- orthorhombic MnFe4Pt3Pd4 in Pmmm, No. 47: optB88-vdW (remark: not the ground state) net magnetization 1.5 μB per atom
- monoclinic CrFePt2 in C2/m, No. 12: PBEsol net magnetization 0.6 μB per atom
- LiSmPd2P2 in P-3m1, -2.4% uniaxial strain along [1-100]: PBEsol net magnetization 0.9 μB per atom
- trigonal RbLiIrF6 in P312, No. 149: r2SCAN net magnetization 0.1 μB per atom
- orthorhombic CaCePd2As2 in Pmma, No. 51, ε_[001] = -1.6%, uniaxial: r2SCAN net magnetization 0.1 μB per atom
- Pt4Ni3 in R3, spins ferromagnetic: HSE06 net magnetization 0.7 μB per atom
- orthorhombic MnCo2Pt5 in Cmmm, No. 65: r2SCAN net magnetization 1.1 μB per atom
- tetragonal Sb2CrO2S3 in I4/mmm, No. 139, AFM, alternating (110) planes: PBEsol net magnetization 0.0 μB per atom
- monoclinic Mn3WO8 in P2, No. 3: PBEsol (remark: not the ground state) net magnetization 0.9 μB per atom
- VMo2Se4Te2 in P3m1, on the lattice of NbMo2Se4Te2: r2SCAN+rVV10 net magnetization 0.1 μB per atom
- orthorhombic BaFePtP2 in F222, No. 22, ε_[110] = -4.5%, uniaxial: r2SCAN net magnetization 0.0 μB per atom
- monoclinic LuCoF5 in C2/c, No. 15: WC net magnetization 0.4 μB per atom
- orthorhombic Co3Cu3Al2 in Amm2, No. 38: r2SCAN net magnetization 0.5 μB per atom
- cubic NiZn in Pm-3m, No. 221, lattice fixed to that of NiNb: HSE06 net magnetization 0.2 μB per atom
- trigonal Fe7Co2 in P-3m1, No. 164: PBEsol net magnetization 2.3 μB per atom
- monoclinic FeBi2F8 in C2/m, No. 12: r2SCAN+rVV10 net magnetization 0.4 μB per atom